Calculated properties

Calculations on the reaction O-[C5H15N2Si]* + Hf(NMe2)4 → O-Hf(NMe2)3* + [C5H15N2Si]NMe2 (Hf(NMe2)4 = tetrakis(dimethylamido)hafnium) at a full inhibitor layer of tris(dimethylamino)(methyl)silane (bound by SiMe(NMe2)3 + H* → SiC5H15N2* + C2H7N; 1.4 per nm²), less one molecule per cell, on amorphous SiO2 with 4.1 OH/nm² (1.45 nm² supercell, gas pressure 10 Pa) with transition-state theory on r²SCAN+rVV10 (remark: not checked against measurements; one patch of a glass that a learned potential made; the slab has a lower form; with estimated vibrations) yield a log10 A (s⁻¹), reaction from the adsorbed state, 250 °C of 9.9 and a log k (base 10, k in s⁻¹) for the surface reaction from the adsorbed state at 250 °C of -7.3.
With transition-state theory on r²SCAN+rVV10, we obtain for the reaction [C5H6O2]H* + Ru(EtCp)(NC4H4) → [C5H6O2]Ru(NC4H4)* + EtCpH (Ru(EtCp)(NC4H4) = (ethylcyclopentadienyl)(pyrrolyl)ruthenium) at a full inhibitor layer of acetylacetone (enol) (bound by Hacac → C5H7O2* + ½ H2; 2.5 per nm²) on pristine Ru(0001) (1.57 nm² supercell, gas pressure 10 Pa) (remark: not checked against measurements; from a constrained structure, not a true saddle; with estimated vibrations) a log10 A (s⁻¹), reaction from the adsorbed state, 250 °C of 12.9 and a log k (base 10, k in s⁻¹) for the surface reaction from the adsorbed state at 250 °C of -24.3.